Calculated properties

When a V_O center in BiOS (I4/mmm, tetragonal) is calculated with the study of a defect in DD-RSH-CAM (with r2SCAN+rVV10's lattice and size correction), the depth of the deepest O vacancy level from the nearest band edge (DD-RSH-CAM) is 0.21 eV and the DD-RSH-CAM donor transition level below the conduction band minimum is 0.21 eV.